Calculated properties

[r2SCAN with semicore states] low-density amorphous InGaZnO4 (5.53 g/cm³), Ga atom (bonded to 5 O at 1.88 to 2.00 Å), defect-free, quenched sample 4 (remark: such values missed their lab check; a learned potential made the glass; the sign means little, as η is near 1): quadrupole coupling C_Q of ⁷¹Ga = -6.5 MHz